Crystal & Symmetry & Method & Result \\
\hline
Sr2Hg2Te & R-3m & r2SCAN+rVV10 & heat of formation -1.1 eV/atom \\
Na2(N3)(OCN) & R3m & DFT-r2SCAN & average volume per atom 14 Å³ per atom \\
PtZnSb & F-43m & DFT-r2SCAN & average volume per atom 20 Å³ per atom \\
MgZrRhTl & F-43m & DFT-r2SCAN & ε∞ 22.70 \\